Calculated properties

crystal  case  functional  remark  result
α-cristobalite SiO2(101) surface with 4.9 single silanol groups per nm²  C atom (in C6H17HfN2O; bonded to 3 H and N; 3.1 Å above the adsorbate-free surface's top heavy atom) of the adsorbed product of the step O-Hf(NEtMe)3* + H2O → O-Hf(NEtMe)2(OH)* + HNEtMe (earlier: Hf(NEtMe)4 binds at O-H and loses NEtMe as HNEtMe), 0.61 nm⁻² coverage  HSE06 ΔSCF on r2SCAN+rVV10 geometries  its lab check passed, but had no case like this; the product may have lower forms  C 1s XPS peak position on a binding-energy scale zeroed at the adsorbate-free surface's vacuum level and calibrated with one measured line 291.09 eV
bare Ru(0001) slab  C atom (bonded to 2 H, C and Si) of intact adsorbed Si(nPr)Cl3, 0.99 nm⁻² coverage  r2SCAN ΔSCF on r2SCAN+rVV10 geometries  its lab check passed, but had no case like this; at best metastable, as a reacted form is lower  BE(C 1s) relative to the Fermi edge with single-line experimental calibration 284.59 eV
clean monoclinic HfO2(-111) surface  C atom (bonded to 3 H and In; C-In 2.18 Å) of intact adsorbed InMe3, 0.76 nm⁻² coverage  HSE06 ΔSCF on r2SCAN+rVV10 geometries  its lab check passed, but had no case like this  C 1s XPS peak position on a binding-energy scale zeroed at the adsorbate-free surface's vacuum level and calibrated with one measured line 288.77 eV
Mo(110) with half a monolayer of O adsorbed at three-fold hollows in a (2×1) pattern  C atom (bonded to 2 C and O) of intact adsorbed hexafluoroacetylacetone (enol), 0.89 nm⁻² coverage  r2SCAN ΔSCF on r2SCAN+rVV10 geometries  its lab check passed, but had no case like this; at best metastable, as a reacted form is lower  BE(C 1s) relative to the Fermi edge with single-line experimental calibration 285.93 eV
bare (0001) surface of α-Al2O3  C atom (bonded to 4 F) of intact adsorbed CF4, 0.73 nm⁻² coverage  HSE06 ΔSCF on r2SCAN+rVV10 geometries  its lab check passed, but had no case like this; less sure, as electrons probably drifted into a level that the hole pulls down  C 1s XPS peak position on a binding-energy scale zeroed at the adsorbate-free surface's vacuum level and calibrated with one measured line 301.85 eV
(OH + H)/Si(100)-(2×1) (one pair per dimer, all OH on one side of the row)  C atom (in a molecule with no bond to the surface; bonded to 3 H and C) of intact adsorbed acetic acid, 0.85 nm⁻² coverage  r2SCAN ΔSCF on r2SCAN+rVV10 geometries  at best metastable, as a reacted form is lower  C 1s XPS peak position on a binding-energy scale zeroed at the adsorbate-free surface's vacuum level and calibrated with one measured line 290.20 eV